Simulation summary

Q: What does DFT (r2SCAN) give for caesium tetramolybdate (P-1)?
A: The 5p orbital population per Cs atom (occupied states) is 6.0, the DOS-weighted average of E − E_VBM over occupied Cs 5p states is -5.40 eV, the 4d orbital population per Mo atom (occupied states) is 3.4, the DOS-weighted average of E − E_VBM over occupied Mo 4d states is -3.57 eV, the 2p orbital population per O atom (occupied states) is 4.7 and the DOS-weighted average of E − E_VBM over occupied O 2p states is -1.95 eV.

Task: estimate the DFT (r2SCAN) result for K6Hg2O (Fm-3m).
Answer: 3p orbital population per K atom (occupied states) 5.9, barycentre of the filled part of the K 3p band referenced to the Fermi energy -15.45 eV, 5d orbital population per Hg atom (occupied states) 10, barycentre of the filled part of the Hg 5d band referenced to the Fermi energy -7.55 eV, 2p orbital population per O atom (occupied states) 5.4 and barycentre of the filled part of the O 2p band referenced to the Fermi energy -1.94 eV